Simulation summary

## GaN(0001) with an overlayer of Al₂SiO₅, Ga atom (bonded to 3 N at 1.87 to 1.89 Å; 0.0 Å from the defect's centre; 1.2 Å into the GaN from the interface at the Ga face (0001) of GaN) at a Ga dangling bond (backed by three N) (charge +1; 1.2 Å into the GaN from the interface at the Ga face (0001) of GaN) in a stack
HSE06 results
remark: one small model of the interface
q_Ga (IAO, ground state): 0.95 e